Formula  System  Theory  Remark  Conduction band minimum below the vacuum level [eV]
V2O5  atomically thin sheet, +1.5% biaxial strain in its plane  r2SCAN  -  7.4
ordered ZrS0.5Se1.5  atomically thin sheet  r2SCAN  -  5.6
ordered Zr0.5Ti0.5S3  atomically thin sheet, +4.5% biaxial strain in its plane  LAK  doubtful  5.0
ordered Mg0.5Cd0.5Cl2  atomically thin sheet, +2% uniaxial strain in its plane, at right angles to a shortest lattice vector  PBEsol  -  3.6
InTe  atomically thin sheet  PBEsol  -  3.8
ZrTiSnSe6  sheet, +1.2% biaxial strain in its plane  r2SCAN  -  5.5
AgBiCl4  sheet  LAK  -  4.7
BiAsSeTe2  sheet  HSE06  -  4.4
SnSSe  atomically thin sheet, -1.6% biaxial strain in its plane  PBE  doubtful  5.6
PbI2  atomically thin sheet  PBE+D3(BJ)  -  3.8
ordered W0.5Mo0.5S2  atomically thin sheet  HSE06  -  3.8
ordered WS1.5Se0.5  atomically thin sheet, +1% uniaxial strain along a shortest lattice vector  PW91  doubtful  3.6